[DFT-r2SCAN] HfZrO4 (Pc), C on O's site next to C on O's site, polar orthorhombic phase, Hf and Zr in alternate (001) planes, charge -2, at a 4-fold site of O and a 3-fold site of O, C1 symmetry, atom: the other of the defect's two C, with 1 C, 3 Zr, 1 Hf and 1 O as neighbours: Einstein frequency along the stiffest axis (all other atoms fixed) = 814 cm⁻¹, Einstein-oscillator wavenumber ν̃_E for one atom vibrating along its second-stiffest axis in an otherwise rigid lattice = 680 cm⁻¹, lowest vibrational wavenumber from the single-atom partial Hessian (all other atoms frozen) = 443 cm⁻¹